Calculated properties

skippenite (Bi₂Se₂Te), isolated sheet, 3-layer stack | GGA-PBEsol | ionization energy: 5.29 eV